With HSE06, we obtain for an In dangling-bond defect (two In–P back bonds, one In–O) in the interfacial region of Al2O3 on In-terminated InP(001) (0.4 Å into the InP from interface 2, the lower cation-terminated (001) face of InP against Al2O3, total charge +1, reaction: In-H + H on an anion → bare In + H2) (remark: one path at one site in one model; the atom ends bonded to another, not bare; not checked against measurements) an energy of the final state relative to the neutral dangling bond alone, H2 in the gas and a hole at the valence edge of InP of -1.51 eV.